First-principles data

HSE06 on r2SCAN geometries predicts that an O atom (bonded to 1 In and 3 Zn; to 2 In and 2 Zn without the defect; 2.50 Å from the defect) at an O vacancy holding two H (charge 0; as two H on metals; the missing O was bonded to 1 In and 2 Ga; nearest metals Ga at 2.0 Å, Ga at 2.0 Å, In at 2.4 Å, Zn at 2.9 Å and Zn at 3.0 Å) in InGaZnO4 in the amorphous state (remark: such values missed their lab check; a learned potential made the glass) has a ¹⁷O quadrupole coupling C_Q (eQV_zz/h) of 2.71 MHz.